Computed values

Calculations on a (110) slab of tetragonal Al1 Co4 Ti5 (P4/mmm) (4.1-Å-thick slab) with DFT-PBEsol yield a surface energy σ of 1.94 J m-2.
Calculations on the (110) surface of MnCo4 (I4/m) (3.9 Å film) with DFT-HSE06 (remark: doubtful: it includes the strain energy of another functional's geometry) yield a surface energy σ of 1.97 J m-2.
With TM, we obtain for a (100) slab of tetragonal Ir2 La1 Sb1 Sn1 (P4/nmm) (4.4-Å-thick slab) (remark: doubtful: it includes the strain energy of another functional's geometry) a surface energy σ of 1.16 J m-2.
Calculations on a (010) slab of monoclinic Al1 As5 B1 Ga3 (Cm) (5.8-Å-thick slab) with r2SCAN+D3(BJ) yield a surface energy σ of 0.94 J m-2.
With PET-OMat-S (machine-learned potential), we obtain for a (0001) slab of trigonal Mo3 Nb4 Ru2 (P-3m1) (8.2-Å-thick slab) a surface energy σ of 3.19 J m-2.
Calculations on a (001) slab of orthorhombic Ge1 Pd1 Zr1 (Pnma) (7.7-Å-thick slab) with PET-OMat-S (machine-learned potential) yield a surface energy σ of 1.89 J m-2.
With DFT-PBEsol, we obtain for a (001) slab of orthorhombic Cr1 Ir2 (Cmcm) (6.4-Å-thick slab) a surface energy σ of 2.89 J m-2.
With PET-OMat-S (machine-learned potential), we obtain for a (110) slab of tetragonal Co2 Mg1 V1 (P4/mmm) (4.0-Å-thick slab) a surface energy σ of 1.80 J m-2.